Computed values

BaAu2Se2 in C2/m by r2SCAN+rVV10, under hydrostatic pressure -> bulk modulus under hydrostatic pressure 50 GPa
Zn2RaP2 in Pnma by r²SCAN -> energy of formation -0.77 eV/atom
BePbF4 in Cmcm by HSE06+D3 -> calculated least direct gap 6.88 eV, density 5.62 g/cm³, energy above competing phases 12 meV/atom
Bi2AgO2I3 in P4/nmm by r2SCAN+rVV10 -> net moment 0.00 μB/atom
CoSnB2O6 in R-3 by r2SCAN+U -> density 5.08 g/cm³, energy above competing phases -5 meV/atom
OsNaAsO6 in P312 by r²SCAN -> volume 12.4 Å³/atom
TlMo3Se3 in P63/m by PBEsol -> net moment 0.00 μB/atom
Ba2BiSbO6 in C2/m by PBE -> energy of formation -2.01 eV/atom